Computed values

Ge3InGaTe6 (space group R3m) | rVV10 | near-Fermi-level density of states (DOS, window half-width ≈ 0.4 eV): 0.341 states/eV per atom
GaW2C (space group Cm) | hybrid DFT (HSE06) | near-Fermi-level density of states (DOS, window half-width ≈ 0.4 eV): 0.432 states/eV per atom
Pt2GeSi (space group Pmn2_1), constrained to the Ni2GeSi lattice | DFT (PBEsol) | near-Fermi-level density of states (DOS, window half-width ≈ 0.4 eV): 0.205 states/eV per atom
ZrTaN2 (space group P-62m), constrained to the TaNbN2 lattice | rMS-RPBEl | near-Fermi-level density of states (DOS, window half-width ≈ 0.4 eV): 0.453 states/eV per atom
Pt5S3Se5Te2 (space group P3m1), -3% biaxial strain in the (0001) plane | rVV10 | near-Fermi-level density of states (DOS, window half-width ≈ 0.4 eV): 0.308 states/eV per atom | energy difference ΔE with respect to the unstrained lattice: 18.96 meV atom⁻¹ | mean in-plane normal stress in the tension-positive convention: -4.625 GPa
AlLu3O (space group Pm-3m) | OFR2 | near-Fermi-level density of states (DOS, window half-width ≈ 0.4 eV): 0.610 states/eV per atom
Cu3Mg3S4Te2 (space group P3m1), at p = 2 GPa | MS-PBEl | near-Fermi-level density of states (DOS, window half-width ≈ 0.4 eV): 0.561 states/eV per atom
BaSrIn2N2 (space group Imma) | hybrid DFT (HSE06) | near-Fermi-level density of states (DOS, window half-width ≈ 0.4 eV): 0.156 states/eV per atom | SrInN–BaInN mixing energy (P4/nmm endmembers as reference): 18.18 meV atom⁻¹
AgCuW10 (space group Immm) | hybrid DFT (HSE06) | near-Fermi-level density of states (DOS, window half-width ≈ 0.4 eV): 0.560 states/eV per atom | W5Ag–W5Cu mixing energy (Cmmm endmembers as reference): -0.291 meV atom⁻¹
V6CN5 (space group P-3m1) | vdW-DF-cx | near-Fermi-level density of states (DOS, window half-width ≈ 0.4 eV): 0.780 states/eV per atom
ZrYN2 (space group C2/m) | DFT (PBEsol) | near-Fermi-level density of states (DOS, window half-width ≈ 0.4 eV): 0.242 states/eV per atom | highest Γ-point phonon frequency of the simulation cell: 544.2 cm-1
Nb2Pd (space group C2/m) | WC | near-Fermi-level density of states (DOS, window half-width ≈ 0.4 eV): 0.781 states/eV per atom
MoNb3S8 (space group R3m), +3% (0001) biaxial strain | optB88-vdW | near-Fermi-level density of states (DOS, window half-width ≈ 0.4 eV): 0.722 states/eV per atom
Mo4S7Te (space group R3m) | DFT (PBEsol) | near-Fermi-level density of states (DOS, window half-width ≈ 0.4 eV): 0.582 states/eV per atom | G_Hill: 29.62 GPa | Hill-averaged Young's modulus: 78.05 GPa | elastic stiffness coefficient c11: 101.7 GPa | elastic stiffness coefficient c12: 49.20 GPa | elastic stiffness coefficient c13: 50.48 GPa
Nb3Ta3S4 (space group Amm2) | rVV10 (remark: doubtful) | near-Fermi-level density of states (DOS, window half-width ≈ 0.4 eV): 0.508 states/eV per atom
Pt4V3Hf (space group I4mm) | DFT (PBEsol) | near-Fermi-level density of states (DOS, window half-width ≈ 0.4 eV): 0.849 states/eV per atom | highest Γ-point phonon frequency of the simulation cell: 263.0 cm-1